DFT results

## HfVS4 (Pc)
MACE-MPA-0 (machine-learned potential) results
bulk modulus: 49 GPa

## trigonal platinum disulfide (No. 164)
PBE+D3(BJ) results
bulk modulus: 61 GPa

## Ge6SSe3Te2 (C2/m)
DFT (PBEsol) results
bulk modulus: 60 GPa

## rhombohedral MgCu2Zn2O5 (No. 160)
MACE-MPA-0 (machine-learned potential) results
bulk modulus: 122 GPa

## orthorhombic WMoN2 (No. 25)
MACE-MPA-0 (machine-learned potential) results
bulk modulus: 439 GPa

## CuAu-I ordered InGaAs2 (No. 115)
DFT-LDA results
bulk modulus: 66 GPa

## trigonal ZnCdHgSe3 (No. 156)
DFT (PBEsol) results
bulk modulus: 54 GPa

## CaMgFeH6 (F-43m)
DFT-LDA results
bulk modulus: 77 GPa

## monoclinic Cd8Se7Te (No. 12)
PET-OMAD-S (machine-learned potential) results
bulk modulus: 63 GPa

## Cs4Cr2S5 (Cm)
PET-OMat-S (machine-learned potential) results
bulk modulus: 11 GPa

## rock-salt indium arsenide (No. 225)
WC results
bulk modulus: 72 GPa
experiment: bulk modulus = 40.6 GPa (rock-salt, high-pressure phase, extrapolated to zero pressure, EDXD)

## rhombohedral lithium aluminum disulfide (No. 160)
PET-OMat-S (machine-learned potential) results
bulk modulus: 38 GPa

## hexagonal Co2MoVAs4 (No. 187)
PET-OMat-S (machine-learned potential) results
bulk modulus: 143 GPa

## wurtzite GaSb (P63mc)
AM05 results
bulk modulus: 46 GPa
experiment: GaSb (zincblende, F-43m): bulk modulus = 56.3 GPa

## trigonal CsNaI2 (No. 164)
DFT (PBE) results
bulk modulus: 11 GPa

## cubic Li2RhAl (No. 216)
DFT (PBEsol) results
bulk modulus: 86 GPa